Calculated properties

Within transition-state theory on r2SCAN+rVV10, the reaction O-H* + ZnEt2 → O-ZnEt* + C2H6 (ZnEt2 = diethylzinc) at a full inhibitor layer of butanethiol (bound by BuSH + OH* → C4H9S* + H2O; 3.3 per nm²), less one molecule per cell, on amorphous HfO2 with 6.7 OH per nm² (1.19 nm² cell, gas at 10 Pa) (remark: not checked against measurements; one patch of a glass that a learned potential made; with estimated vibrations) is found to have a log10 of the first-order rate constant for desorption of the gaseous product in s⁻¹ at 250 °C of 11.9 and a log10 of the reactive sticking probability at 250 °C of -3.0.
Within transition-state theory on ωB97M-V//r2SCAN+rVV10, the reaction O-H* + AlH3(NMe3) → O-AlH2(NMe3)* + H2 (AlH3(NMe3) = trihydrido(trimethylamine)aluminium) on OH-terminated amorphous SiO₂ (4.1 OH nm⁻²) (1.45 nm² periodic slab, gas held at 10 Pa) (remark: not checked against measurements; one patch of a glass that a learned potential made; the slab has a lower form) is found to have a log10 of the first-order rate constant for desorption of the gaseous product in s⁻¹ at 250 °C of 12.6.
The reaction C2H5S* → C2H4 + S* + H* at a full inhibitor layer of diethyl sulfide (bound by Et2S → C2H5S* + C2H5*; 2.2 per nm²) on clean TiN (100) facet (1.78 nm² periodic slab model) was studied in transition-state theory on r2SCAN+rVV10 (remark: this method missed its lab check on layers' densities and losses; with estimated vibrations), where its log10 of the first-order rate constant for desorption of the gaseous product in s⁻¹ at 250 °C equals 11.5.
The reaction MoO2Br* + H2 → MoHO2* + HBr on amorphous TiO2 with 4.1 OH per nm², carrying the product of O-H* + MoO2Br2 → O-MoO2Br* + HBr (1.46 nm² cell, gas at 10 Pa) was studied in transition-state theory on r2SCAN+rVV10 (remark: not checked against measurements; one patch of a glass that a learned potential made; the precursor's own reaction is doubtful), where its log10 of the first-order rate constant for desorption of the gaseous product in s⁻¹ at 250 °C equals 11.3 and its log10 of the reactive sticking probability at 250 °C equals -13.9.
Within transition-state theory on r2SCAN+rVV10, the reaction C4H3S* + H2 → thiophene + H* at a full inhibitor layer of thiophene (bound by thiophene → C4H3S* + ½ H2; 4.7 per nm²) on clean copper (111) surface (1.48 nm² periodic slab, gas held at 10 Pa) (remark: this method missed its lab check on layers' densities and losses) is found to have a log10 of the first-order rate constant for desorption of the gaseous product in s⁻¹ at 250 °C of 9.9 and a log10 of the reactive sticking probability at 250 °C of -11.8.
The reaction [C6H5N]H* + Hf(NEtMe)4 → [C6H5N]Hf(NEtMe)3* + HNEtMe (Hf(NEtMe)4 = tetrakis(ethylmethylamido)hafnium) at a full inhibitor layer of aniline (bound by aniline → C6H6N* + ½ H2; 1.9 per nm²) on clean ruthenium (0001) surface (1.57 nm² periodic slab, gas held at 10 Pa) was studied in transition-state theory on optB88-vdW//r2SCAN+rVV10 (remark: not checked against measurements; with estimated vibrations), where its log10 of the first-order rate constant for desorption of the gaseous product in s⁻¹ at 250 °C equals 11.1.
Within transition-state theory on r2SCAN+rVV10, the reaction C4H4N* + H2O → pyrrole + OH* at a full inhibitor layer of pyrrole (bound by pyrrole → C4H4N* + ½ H2; 4.7 per nm²) on clean tungsten (110) surface (1.48 nm² periodic slab, gas held at 10 Pa) (remark: this method missed its lab check on layers' densities and losses) is found to have a log10 of the first-order rate constant for desorption of the gaseous product in s⁻¹ at 250 °C of 3.3 and a log10 of the reactive sticking probability at 250 °C of -6.1.
The reaction MoOCl3* + H2 → MoHOCl2* + HCl on Cu2O(100) with 5.6 bridging OH per nm² (a model of copper's native oxide), carrying the product of O-H* + MoOCl4 → O-MoOCl3* + HCl (1.43 nm² cell, gas at 10 Pa) was studied in transition-state theory on r2SCAN+rVV10 (remark: not checked against measurements; the precursor's own reaction is doubtful), where its log10 of the first-order rate constant for desorption of the gaseous product in s⁻¹ at 250 °C equals 12.0 and its log10 of the reactive sticking probability at 250 °C equals -12.6.
The reaction C8H11O3Si* + H* → C8H12O3Si at a full inhibitor layer of trimethoxy(phenyl)silane (bound by SiPh(OMe)3 + H* → SiC8H11O2* + CH4O; 1.8 per nm²) on OH-terminated amorphous Al₂O₃ (7.2 OH nm⁻²) (1.11 nm² periodic slab model) was studied in transition-state theory on r2SCAN+rVV10 (remark: this method missed its lab check on layers' densities and losses; one patch of a glass that a learned potential made; the slab has a lower form), where its log10 of the first-order rate constant for desorption of the gaseous product in s⁻¹ at 250 °C equals 7.3.
The reaction [C2H3O2]H* + Ru(EtCp)2 → [C2H3O2]Ru(EtCp)* + EtCpH (Ru(EtCp)2 = bis(ethylcyclopentadienyl)ruthenium) at a full inhibitor layer of acetic acid (bound by AcOH + OH* → C2H3O2* + H2O; 3.9 per nm²) on OH-terminated amorphous Ta₂O₅ (4.7 OH nm⁻²) (1.27 nm² periodic slab, gas held at 10 Pa) was studied in transition-state theory on rev-vdW-DF2//r2SCAN+rVV10 (remark: not checked against measurements; one patch of a glass that a learned potential made; the reference layer relaxed to a lower form; the slab has a lower form; with estimated vibrations), where its log10 of the first-order rate constant for desorption of the gaseous product in s⁻¹ at 250 °C equals 10.1.